Mn₃PtNi₄ (I4/mmm, No. 139) / GGA-PBEsol / heat of formation -0.1 eV per atom